near-interfacial O_i defect in an a-Al2O3/a-InGa3Zn2O8 stack, a-InGa3Zn2O8, 0.8 Å from interface 1, bonding 1 O + 1 Zn (charge +1) / 1 Al + 1 Ga + 1 Zn (charge -2) / r2SCAN (remark: one site in one model; shallow levels aren't counted; includes a wider rearrangement of the stack; the defect moves or rebonds away from this site; its depth differs with its charge) / stable charge with the Fermi level at the VBM of amorphous InGa3Zn2O8: 1 e / stable charge with the Fermi level at the CBM of amorphous InGa3Zn2O8: -2 e